DFT results

When the C_{O}–Zr_{Hf} complex in m-HfO2 (charge +1, spin 1/2, on the O site with 3 Hf at a mean 2.08 Å, about C1 symmetry, nucleus: O with 1 C at 1.45 Å, 2 Hf at 2.21 Å and 1 Zr at 2.22 Å, 1.45 Å from the atom with the most spin) is calculated with HSE, the principal ¹⁷O hyperfine value (smallest in size) is -0.07 MHz, the principal ¹⁷O hyperfine value (middle in size) is 1.72 MHz, the principal ¹⁷O hyperfine value (largest in size) is -35.2 MHz and the core-polarization part of the isotropic ¹⁷O hyperfine coupling is 8.61 MHz.